Formula; Space group; System; Functional; Remark; Result
α-quartz SiO2; P3221; interstitial Si, net spin 0 μB at charge +2 and 1 μB at charge +1, in a metastable form at charge +1; DD-r²SCAN; "one vibration describes it poorly; such values missed their lab check"; "S (q = +2, from the q = +1 geometry) 54; energy of the effective phonon mode at charge +2, 1D configuration coordinate for the +2/+1 transition 21 meV; S (q = +1, from the q = +2 geometry) 110; energy of the effective phonon mode at charge +1, 1D configuration coordinate for the +2/+1 transition 17 meV; FWHM at 0 K of the luminescence from electron capture by a centre of charge +2 0.55 eV; 0 K emission peak width (FWHM) for capture of a VBM hole by the +1 charge state 0.50 eV"
hafnium dioxide; Pca2_1, orthorhombic; hafnium vacancy (V_Hf), overall spin moment 0 μB when the defect charge is -2, 1 μB when it is -3, metastable arrangement when it is -3; HSE06 hybrid DFT; "a lower electronic state was found; one charge is never the lowest (negative U); one vibration describes it poorly; from an extrapolated curve; such values missed their lab check"; S (q = -3, from the q = -2 geometry) 94
β-Si3N4; P63/m; S on N's site, on the N site with 3 Si neighbours at a mean 1.73 Å, net spin 0 μB at charge +1 and 1 μB at charge 0; HISS; "one charge is never the lowest (negative U); one vibration describes it poorly; from an extrapolated curve; such values missed their lab check"; S (q = 0, from the q = +1 geometry) 53